DFT results

Crystal, Case, Theory, Remark, Result
"GaN:Ca,Sn (16.7 and 16.7 cat%, respectively), layered hexagonal structure with the layers fixed flat", "stress-free, one quasi-random Ga32Ca8Sn8N48 cell", r2SCAN+rVV10, -, average Bader charge per Ga atom 1.65 e; average Bader charge per Ca atom 1.44 e; average Bader charge per Sn atom 2.08 e; average Bader charge per N atom -1.69 e
interstitial H atom in the vicinity of the a-HfO2/a-Al2O3 interface, "1.1 Å into the amorphous Al2O3 from interface 1, bonded to 1 O at charge +1, bonded to 1 Al + 1 Hf at charge -1", HSE06, one site in one model, "total spin magnetisation in charge state 0 1 Bohr magnetons; IAO partial charge on H (charge state 0) 0.05 e; maximum Hirshfeld spin moment on a single atom (H), charge state 0 0.60 Bohr magnetons"
platinum interstitial in amorphous HfO2, "charge +3, Fermi level at mid-gap, mean over cells' lowest sites", DD-PBE0 on r2SCAN geometries, not checked against measurements; a learned potential made the glass, E_sol vs. isolated Pt atom -0.73 eV
the product complex of the gas-phase ligand exchange WH2Cp2 + BCl3 → WHCp2Cl + BHCl2, singlet, ωB97M-V//ωB97X-D3(BJ), not checked against measurements, ΔH_298 with respect to the isolated reactants -49.0 kJ/mol